DFT results

tetragonal tungsten silicide (I4/mmm), neutral tungsten vacancy, 27 atoms per supercell by PBE => mean density of states in a window of roughly ±0.4 eV centred on E$_F$ 0.169 states/eV per atom
orthorhombic Hf$_4$CN (100) surface (Cmmm), 11.3 Å thin film by PBEsol => WF 3.62 eV
orthorhombic WMoGe$_2$Si$_2$ (Cmmm), aluminum-on-germanium substitution, 1 in every 12 substituted by PBE => energy of substitution -0.63 eV
zinc-blende SiGe (F-43m), (110) surface, 15.8 Å film, hydrogen-capped by PBE+rVV10L => conduction band minimum below the vacuum level 3.61 eV
trigonal MgZn$_5$O$_6$ (P31m) by PBEsol => calculated direct band gap 1.130 eV
monoclinic PtPdSe$_3$S (P2$_1$) by rev-vdW-DF2 => E$_f$ -0.27 eV atom⁻¹
tantalum(III) nitride, thin film exposing the (10$\bar{1}$0) face, with a thickness of about 8 Å by PBEsol => WF 4.41 eV
PtPdGe2 (Pmc21) by PBEsol => a-axis length 3.643 Å, b lattice parameter 6.141 Å, length of lattice vector c 5.713 Å, density 11.61 g/cm^3, average nearest-neighbor distance ⟨d$_{NN}$⟩ 2.484 Å, separation of the closest pair of atoms 2.473 Å
triclinic ordered Sc$_2$Se$_{1.5}$Te$_{1.5}$ (P1) by PBEsol => a-axis length 6.676 Å, b lattice parameter 6.676 Å, length of lattice vector c 6.953 Å
monoclinic ordered Pt$_2$Ge$_{0.5}$Si$_{0.5}$ (C2/m) by PBE => average volume per atom 16.5 Å3/atom
rhombohedral caesium magnesium bromide (R$\bar{3}$m) by SevenNet-0 (machine-learned potential) => average volume per atom 33.8 Å3/atom
TiVCr2O4Cl4, sheet by PBEsol => net magnetic moment μ 0.75 μB per atom
orthorhombic ordered In$_{0.5}$Al$_{0.5}$As (Ima2) by PBEsol => calculated maximum gap around the Fermi energy 0.404 eV, calculated ε(lowest unoccupied) − ε(highest occupied) 0.404 eV
rhombohedral ScGaBi$_2$O$_6$ (R3) by WC => E$_f$ -2.01 eV atom⁻¹
tetragonal LiSr$_4$Mg (I422), neutral lithium vacancy, 24 atoms per supercell by PBE => mean density of states in a window of roughly ±0.4 eV centred on E$_F$ 1.020 states/eV per atom
monoclinic Sc$_4$AlInN$_6$ (Pm) by PET-OMat-S (machine-learned potential) => average volume per atom 11.3 Å3/atom